According to DFT (PBEsol), MnCu3Fe6Al6 (space group C2) has a crystal density of 6.673 g/cm3, a ⟨dNN⟩ of 2.414 angstrom, a cell length a of 4.926 angstrom, a lattice constant b of 16.21 angstrom, a cell length c of 4.926 angstrom and a lattice parameter β (conventional cell) of 110.0 degrees.

At the r2SCAN meta-GGA level, Hf4V3Fe3W2 (space group R-3m) shows a crystal density of 12.12 g/cm3, a ⟨dNN⟩ of 2.694 angstrom, a cell length a of 5.124 angstrom, a cell length c of 50.69 angstrom and a mean Hf–neighbor distance (16 nearest neighbors) of 3.048 angstrom.

According to r2SCAN meta-GGA, monoclinic In8Al4P6Sb3As3 (space group Cm) has a crystal density of 4.669 g/cm3, a ⟨dNN⟩ of 2.514 angstrom, a cell length a of 42.10 angstrom, a lattice constant b of 4.230 angstrom, a cell length c of 7.308 angstrom and a lattice parameter β (conventional cell) of 99.92 degrees.

At the r2SCAN meta-GGA level, orthorhombic SrSnCdSb2 (space group Cmc21) shows a crystal density of 5.978 g/cm3, a ⟨dNN⟩ of 3.032 angstrom, a cell length a of 4.853 angstrom, a lattice constant b of 17.75 angstrom, a cell length c of 7.251 angstrom and a mean Cd–neighbor distance (4 nearest neighbors) of 2.945 angstrom.

According to DFT (PBEsol), monoclinic ordered Ba0.25Sr0.75PtIn2 (space group Cm) has a crystal density of 8.965 g/cm3, a ⟨dNN⟩ of 2.856 angstrom, a cell length a of 8.954 angstrom, a lattice constant b of 15.85 angstrom, a cell length c of 5.916 angstrom and a lattice parameter β (conventional cell) of 112.2 degrees.

At the DFT (PBEsol) level, cubic Ni12Zn3Ge (space group Im-3m) shows a crystal density of 9.229 g/cm3, a ⟨dNN⟩ of 2.485 angstrom, a cell length a of 7.048 angstrom, a mean Ge–neighbor distance (12 nearest neighbors) of 2.484 angstrom and a mean Zn–neighbor distance (12 nearest neighbors) of 2.495 angstrom.

At the r2SCAN meta-GGA level, Pd10ZnAg (space group C2/m) shows a crystal density of 11.44 g/cm3, a ⟨dNN⟩ of 2.715 angstrom, a cell length a of 9.151 angstrom, a lattice constant b of 8.274 angstrom, a cell length c of 4.807 angstrom and a lattice parameter β (conventional cell) of 99.38 degrees.